Computed values

compound	system	functional	remark	base-10 logarithm of the barrier-crossing rate constant in s⁻¹ at 400 °C	base-10 logarithm of the barrier-crossing rate constant in s⁻¹ at 600 °C	base-10 logarithm of the barrier-crossing rate constant in s⁻¹ at 800 °C	base-10 logarithm of the barrier-crossing rate constant in s⁻¹ at 1000 °C
2×1-reconstructed Si(001) with a single atomic layer of Ge at the surface, otherwise H-saturated	reaction GeH2* → Ge* + H2(g) (elimination from an adsorbed fragment; the group's H leaves with one of its own H atoms) bridging neighbouring atoms of two dimers in one row (Ge and Ge), 2.36 nm² cell	transition-state theory on ωB97M-V//r2SCAN+rVV10	not checked against measurements; a lower path may exist	0.8	3.8	5.7	7.0